DFT results

Formula & Space group & Case & Functional & Substitutional energy [eV] \\
\hline
Ag$_2$BaSiSTe$_3$ & #8 & Ga-for-Si substitution (Ga$_{\mathrm{Si}}$), substitution level 1/4 & PBEsol & -0.12 \\